compound  symmetry  system  expt.  functional  remark  surface energy per unit area [J m-2]
sodium tin antimonide (NaSnSb)  P63mc, hexagonal  (10-10)-oriented surface, thickness t = 7.5 Å  -  PBEsol  -  0.5
CrGeTe2  P-3m1, trigonal  (10-10)-oriented surface, thickness t = 3.6 Å  -  LDA  doubtful: it includes the strain energy of another functional's geometry  0.6
HInO2  Pmn21, orthorhombic  (100)-oriented surface, thickness t = 10.0 Å  -  r2SCAN+rVV10  -  1.6
Ag (elemental silver)  Fm-3m, cubic  (001)-oriented surface, thickness t = 4.1 Å  Ag (Fm-3m): mean surface energy = 1.13 J/m² (solid-vapor interface)  SevenNet-0 (machine-learned potential)  -  0.9
Ta3Ge5Si  C2, monoclinic  (001)-oriented surface, thickness t = 13.4 Å  -  PET-OMat-S (machine-learned potential)  -  1.4
platinum germanide (PtGe4)  P4/nbm, tetragonal  (101)-oriented surface, thickness t = 7.6 Å  -  r²SCAN  doubtful: it includes the strain energy of another functional's geometry  0.4
barium titanium niobium sulfide (Ba2TiNbS6)  P-3m1, trigonal  (10-10)-oriented surface, thickness t = 5.8 Å  -  WC  doubtful: it includes the strain energy of another functional's geometry  0.3
ZrTiSi2  Pmn21  (100) surface, 5.6 Å film  -  PBEsol  -  2.1